Simulation summary

PBEsol gives K2LaNb5O15 [P4/mbm] a cell volume per atom of 13.5 Å3/atom.

PBEsol+DMFT gives Co₃Fe₂Mn₃ [Pmm2] a largest long-lived d-shell local moment in the paramagnetic state of 0.807 Bohr magnetons, a largest instantaneous d-shell magnetic moment of 2.125 Bohr magnetons and a mass enhancement factor of 1.698.

rev-vdW-DF2 predicts that SeO₂ (selenium dioxide) [Pmc2₁] (ε_biax = -1% in the (010) plane) (remark: doubtful: it relaxed to a cell whose proportions differ from the given one's by over 8%) has a m_h* (harmonic average over directions) of 2.767 mₑ, a median optical excitation energy of 6.258 eV, a strain-induced change in total energy of 0.783 meV per atom and a mean in-plane stress (negative in compression) of -0.708 GPa.

HSE06 gives IrNiSr₂ [R3m] (remark: doubtful: it includes the strain energy of another functional's geometry) a heat of formation of -0.16 eV per atom.

r2SCAN predicts that FeSc₂V₃ [P6₃/mmc] (fixed Sc₂Mn₃Fe cell) has a near-Fermi-level density of states (DOS, window half-width ≈ 0.4 eV) of 1.415 states/eV per atom.

N12 gives ordered Sn₀.₂₅Si₀.₇₅O₂ [C2] (remark: doubtful) a m_h* (harmonic average over directions) of 3.290 mₑ.

TASK predicts that Al₅CuRu₄ [P4/mmm] (uniaxial strain ε = -1.5% along [100]) has a calculated band gap of 0.00 eV.

SOGGA gives In2Al4As5Sb [P3m1] a shear modulus (VRH average) of 30.78 GPa, an isotropic Young's modulus in the Voigt–Reuss–Hill (VRH) scheme of 79.57 GPa, a stiffness matrix element C11 of 108.1 GPa, a stiffness matrix element C12 of 46.07 GPa and a stiffness matrix element C13 of 34.56 GPa.